crystal	space group	theory	result
BaBe2N2	I4/mcm, No. 140	an optimally tuned hybrid (PBE-based, with a spin-orbit correction)	theoretical difference between the minimum direct gap and the fundamental gap with the optimally tuned hybrid functional 0.06 eV
sodium lanthanum sulfide (NaLaS2)	R3m, No. 160	an optimally tuned hybrid (PBE-based, with a spin-orbit correction)	theoretical difference between the minimum direct gap and the fundamental gap with the optimally tuned hybrid functional 0.30 eV
tungsten oxytrichloride (WOCl3)	P-421m, No. 113	an optimally tuned hybrid (PBE-based, with a spin-orbit correction)	theoretical difference between the minimum direct gap and the fundamental gap with the optimally tuned hybrid functional 0.00 eV
CaB4O7	Pnma	an optimally tuned hybrid (PBE-based)	theoretical difference between the minimum direct gap and the fundamental gap with the optimally tuned hybrid functional 0.28 eV; SR exact-exchange weight from optimal tuning 36.0 %; second central moment of the Wannier function used in the tuning procedure 0.82 Å²
NaClO4·H2O	C2/c, No. 15	an optimally tuned hybrid (PBE-based)	theoretical difference between the minimum direct gap and the fundamental gap with the optimally tuned hybrid functional 0.00 eV; SR exact-exchange weight from optimal tuning 47.0 %; second central moment of the Wannier function used in the tuning procedure 2.58 Å²
Ag2S	Cmcm	an optimally tuned hybrid (PBE-based, with a spin-orbit correction)	theoretical difference between the minimum direct gap and the fundamental gap with the optimally tuned hybrid functional 0.38 eV
cubic cesium lead bromide	-	an optimally tuned hybrid (PBE-based, with a spin-orbit correction)	theoretical difference between the minimum direct gap and the fundamental gap with the optimally tuned hybrid functional 0.00 eV
LiBeN	Pnma, No. 62	an optimally tuned hybrid (PBE-based)	theoretical difference between the minimum direct gap and the fundamental gap with the optimally tuned hybrid functional 0.12 eV; SR exact-exchange weight from optimal tuning 27.5 %; second central moment of the Wannier function used in the tuning procedure 1.37 Å²
strontium iodide (SrI2)	P-3m1, No. 164	an optimally tuned hybrid (PBE-based, with a spin-orbit correction)	theoretical difference between the minimum direct gap and the fundamental gap with the optimally tuned hybrid functional 0.38 eV
KAs3O4Cl2	P1, No. 1	an optimally tuned hybrid (PBE-based, with a spin-orbit correction)	theoretical difference between the minimum direct gap and the fundamental gap with the optimally tuned hybrid functional 0.03 eV
anti-Ruddlesden–Popper Ba4As2O	I4/mmm, No. 139	an optimally tuned hybrid (PBE-based, with a spin-orbit correction)	theoretical difference between the minimum direct gap and the fundamental gap with the optimally tuned hybrid functional 0.00 eV
rubidium peroxide (Rb2O2)	Immm, No. 71	an optimally tuned hybrid (PBE-based, with a spin-orbit correction)	theoretical difference between the minimum direct gap and the fundamental gap with the optimally tuned hybrid functional 0.08 eV